Calculated properties

PBEsol ΔSCF on r2SCAN+rVV10 geometries predicts that an N atom (in a molecule with no bond to the surface; bonded to 2 H and C; accepting an H bond from O, donating 2 H bonds to O) of intact adsorbed aniline on (101)-oriented α-cristobalite SiO2 with surface concentrations of 2.4 × 10¹⁴ OSi(CH3)3/cm² and 2.4 × 10¹⁴ OH/cm² (coverage 0.61 per nm²) (remark: not checked against measurements; one of several forms of this termination) has a core-level N 1s binding-energy shift (relative to N bonded to 2 H and C in gaseous aniline) of -1.39 eV. ωB97M-V//ωB97X-D3(BJ) predicts that gaseous Ti(NMe2)2(OH)⁺ (cation of: bis(dimethylamido)(hydroxo)titanium) has a ground-state spin multiplicity of 1. rev-vdW-DF2 predicts that *Ti(NH)F → *Ti(NH) + *F on the N/Ti-terminated TiN(100) facet (remark: this method puts whole depositions too far uphill) has a reaction energy (each species adsorbed separately) of 1.42 eV. r2SCAN on r2SCAN+rVV10 geometries gives a Cl atom (in Cl3Hf; bonded to Hf) of the adsorbed product of the step HfCl4 → HfCl3* + Cl* on bare (0001)-oriented ruthenium surface (coverage 0.99 per nm²) (remark: the product may have lower forms) a Bader charge of Cl (ground state) of -0.63 e, a Bader charge of Cl (with the core hole, counting its charge) of 0.03 e and an adsorbate's gain of Bader electrons with the core hole (which overstates the charge transfer) of 0.71. HSE06-D3(BJ)//r2SCAN+rVV10 predicts that the reaction O-H* + HfCp(NMe2)3 → O-Hf(C5H5)(NMe2)2* + HNMe2 (first ligand exchange) on amorphous Ta2O5 with 4.7 OH per nm² (1.27 nm² cell) (remark: one patch of a glass that a learned potential made) has a theoretical gap of the thin slab with its surface states (before the step) of 4.80 eV, a highest occupied level of the slab (before the step, relative to vacuum) of -7.42 eV, a lowest unoccupied level of the slab (before the step, relative to vacuum) of -2.61 eV, a theoretical gap of the thin slab with its surface states (after the step, with any gaseous product gone) of 3.31 eV, a highest occupied level of the slab (after the step, with any gaseous product gone, relative to vacuum) of -5.48 eV and a lowest unoccupied level of the slab (after the step, with any gaseous product gone, relative to vacuum) of -2.17 eV. r2SCAN+rVV10 + SOC gives substitutional Mg on the Si site in freestanding MoSi2N4 monolayer (remark: such values missed their lab check) a transition level above valence band (0/-1) of 0.43 eV, a transition level below conduction band (0/-1) of 1.47 eV and a transition level relative to the vacuum level (0/-1) of -5.05 eV. harmonic transition-state theory on r2SCAN+rVV10//rev-vdW-DF2 gives the reaction Sc(CH3CH(CH2)CH3)Cp2* → Sc(CH3C(CH2)CH3)Cp2* + H* on Al/Sc-terminated Al3Sc(111) (remark: the same calculation in rev-vdW-DF2 missed its lab check on barriers) a log10 of the backward rate constant in s⁻¹ (300 °C, per site at unit coverages) of 8.4. binary-encounter-Bethe (BEB) theory on Hartree-Fock orbitals with an ωB97M-V threshold predicts that gaseous Co(CO)2(NO) (name: dicarbonyl(nitrosyl)cobalt) (remark: not checked against measurements; its ionization threshold is unsure; Hartree-Fock's electronic state may differ from DFT's; spin-contaminated) has a total electron-impact ionization cross section at 8 eV of 0.0108 Å², a total electron-impact ionization cross section at 10 eV of 0.163 Å², a total electron-impact ionization cross section at 12 eV of 0.450 Å², a total electron-impact ionization cross section at 15 eV of 0.942 Å², a total electron-impact ionization cross section at 20 eV of 2.14 Å² and a total electron-impact ionization cross section at 30 eV of 5.12 Å². hybrid DFT (HSE06) gives monoclinic (P21/c) HfO2 with Te on 6.25% of the cation sites (stress-free, one quasi-random Hf30Te2O64 cell) (remark: not checked against measurements) a theoretical band gap (counting any defect levels) of 4.77 eV. r2SCAN+rVV10 predicts that a freestanding ZrO2 membrane with (-101) faces and 8 cation layers, derived from the monoclinic P21/c polymorph (1×2 cell, bare) (remark: not checked against measurements) has a mean bond length of O bound to 2 cations (at the surface) of 2.00 Å, a mean Bader charge of O bound to 2 cations (at the surface) of -1.29 e, a mean bond length of O bound to 3 cations (at the surface) of 2.11 Å and a mean Bader charge of O bound to 3 cations (at the surface) of -1.31 e. r2SCAN + SOC gives Pt2Mo-type VNi2 (Immm) (remark: not checked against measurements) a ballistic conductance per area (across the (111) plane) of 1.33 ×10¹⁵ S/m² and a ballistic conductance per area (mean over all planes) of 1.10 ×10¹⁵ S/m². r2SCAN+rVV10 predicts that SiH3Cl adsorbed on OH-terminated amorphous Al2O3 (7.2 OH nm⁻²) (1.11 nm² cell) (remark: not checked against measurements; includes a surface proton's move; one patch of a glass that a learned potential made; the slab has a lower form) has a molecular adsorption energy (negative if bound) of -1.06 eV. r2SCAN on r2SCAN+rVV10 geometries predicts that the reaction Si-N + NH3 → Si-NH2 + H-N of one molecule with one Si-N bond in amorphous Si4O5N2 (lowest found in a search over such bonds) (remark: the same calculation in r2SCAN+rVV10 missed its lab check on reaction energies; a learned potential made the glass) has a reaction energy (from the free gas and the empty glass, negative if favourable) of -1.66 eV. scalar-relativistic ωB97M-V gives an isolated pair of neutral Br and Pb atoms (lowest electronic state found, head-on collision, by centre-of-mass energy) (remark: not checked against measurements) a distance of closest approach (at 300 eV) of 0.964 Å, a distance of closest approach (at 1000 eV) of 0.715 Å and a distance of closest approach (at 3000 eV) of 0.520 Å. HSE06-D3(BJ)//r2SCAN+rVV10 predicts that the reaction N-H* + GeCl4 → N-GeCl3* + HCl on a-Si2N2O with NH2, OH and NH surface densities of 1.7, 3.4 and 3.4 nm⁻² (1.18 nm² cell) (remark: not checked against measurements; its edge-sharing tetrahedra may be unusually reactive; one patch of a glass that a learned potential made; the slab has a lower form) has a reaction energy (from the separated reactants to the adsorbed products) of -0.51 eV, a reaction energy (from the separated reactants to the separated products) of -0.08 eV and a desorption energy of the gaseous product of 0.43 eV. HSE06 on r2SCAN+rVV10 geometries predicts that (Zn, Zr)-codoped GaN in the rocksalt structure (25% and 25% of cation sites, respectively) (stress-free, one quasi-random Ga24Zn12Zr12N48 cell) (remark: not checked against measurements) has a highest filled level relative to the wurtzite phase's (aligned at the anions) of -0.05 eV and a lowest empty level relative to the wurtzite phase's (aligned at the anions) of -0.07 eV.